DFT results

Q: What does rMS-RPBEl give for C50H56F4N4O2 in P-1?
A: The theoretical band gap is 0.43 eV.

Task: estimate the MACE-MPA-0 (machine-learned potential) result for Au2Cu3NiBi2 in #38.
Answer: bulk modulus 83 GPa